Computed values

IrNi3Rh5 in P31m by r2SCAN => mean atomic volume 12.9 Å³/atom
O3TiZr5 in P31m by PBEsol => mean density of states in a window of roughly ±0.4 eV centred on E_F 0.424 states/eV per atom, VRH shear modulus G 89.39 GPa, VRH-averaged elastic modulus E 229.1 GPa, maximum phonon frequency at Γ (simulation cell) 431.4 cm^-1, ΔE_mix vs. P-3m1 Ti2O and P-3m1 Zr2O 34.84 meV/atom, isotropic Poisson ratio (VRH) 0.281
AsNSr6 in C2/m, uniaxial strain ∥ [100]: -3% by HISS (remark: without LO-TO splitting) => highest Γ-point phonon frequency 292 cm^-1
C3Hf2W in P-3m1 by HSE06 => theoretical bandgap energy 0.00 eV
Ba2Cd3Ge4Mg in C222, +0.5% (001) biaxial strain by r2SCAN-L (remark: doubtful) => mean density of states in a window of roughly ±0.2 eV centred on E_F 0.317 states/eV per atom
AsPdSc in F-43m by MS2 => E_f -1.04 eV/atom
α-silver gallate in R-3m, shear strain of +2.25% between the [1-100] and [11-20] directions by rMS-RPBEl => E_strained − E_unstrained 0.985 meV/atom, tangential stress 1.321 GPa
Ba2O4V in I4/mmm, +2% (100) biaxial strain by r2SCAN => frequency of the lowest Γ-point optical mode (negative values denote imaginary frequencies) -169.6 cm^-1